DFT results

| formula | symmetry | functional | mean atomic volume [Å3/atom] |
|---|---|---|---|
| tetragonal LuPaO₄ | P4/mmm | HSE06 | 12 |
| monoclinic Th₃Bi₂As | C2/m | r2SCAN+rVV10 | 31 |
| tetragonal Ag₂GaAlTe₄ | I-4 | HSE06+D3 | 29 |
| rhombohedral Sr₆CaSn(BO₃)₆ | R-3 | r2SCANh | 13 |
| wurtz-kesterite Li₂ZnSnS₄ | - | r2SCAN+rVV10 | 21 |
| monoclinic Ni₄TiGeO₈ | Cm | r2SCAN+U | 10 |
| rhombohedral CaHfN₂ | R-3m | r2SCAN+rVV10 | 13 |
| orthorhombic Ga₂Ge₂S₅ | Pna2₁ | r2SCAN | 23 |
| tetragonal GeV₃O₉ | I4cm | r2SCAN+U | 15 |
| monoclinic Bi₅Ru₂O₁₂ | C2/m | r2SCAN | 14 |
| Ho2SeS2 | Immm | HSE06 | 27 |
| tetragonal Ba₂YAgO₄ | P4/mmm | r2SCAN | 20 |